First-principles data

Compound & Symmetry & Theory & Remark & Energy of mixing from Rb3NbSe3Te and Cs3NbSe3Te in the R3m structure [meV/atom] \\
\hline
monoclinic CsRb$_2$NbSe$_3$Te & Cm, No. 8 & MACE-MPA-0 (machine-learned potential) & doubtful: the cell and its end members may not have kept one structure & -4.269 \\